DFT results

crystal & case & functional & remark & result \\
\hline
F-terminated α-Al2O3(0001) (10.2 F/nm²) & top Al atom (originally bonded to 3 F and 3 O) carrying 2 NH3, on a reconstructed surface, cell area 1.37 nm² & r2SCAN+rVV10 & a state may be metastable; the starting site has a lower form; the surface has many rebuilt forms, and lower ones may exist & Bader charge on Al 2.58 e; combined Bader charge of the ligands 0.08 e; Δz of the Al atom (positive outward) 0.06 angstrom; shortest Al–surface bond length 1.79 angstrom; number of remaining Al–surface bonds 4 \\
fivefold-coordinated site on the α-AlF3 (01-12) surface & top Al atom (originally bonded to 5 F) carrying 2 NMe3, 1.92 nm² slab cell & r2SCAN+rVV10 & a state may be metastable & Bader charge on Al 2.59 e; combined Bader charge of the ligands 0.16 e; Δz of the Al atom (positive outward) 3.19 angstrom; shortest Al–surface bond length 1.79 angstrom; number of remaining Al–surface bonds 2 \\
non-crystalline AlOF & top Al atom (originally bonded to 4 F and 2 O) carrying 3 C2H5 (the surface has 3 F fewer), on a reconstructed surface, cell area 1.39 nm² & r2SCAN+rVV10 & a state may be metastable; one site of one small amorphous model & Bader charge on Al 2.40 e; combined Bader charge of the ligands -2.26 e; Δz of the Al atom (positive outward) 2.24 angstrom; shortest Al–surface bond length 1.79 angstrom; number of remaining Al–surface bonds 1 \\
Al_Ti in an amorphous-HfO2 stack with TiN(001) electrodes on both sides & interface 1, electrode-side interfacial plane, coordination 5 N + 1 O, 8.6×10^13 cm^-2 & GGA-PBEsol & one site in one model & net Bader charge of the Al atom 2.48 e \\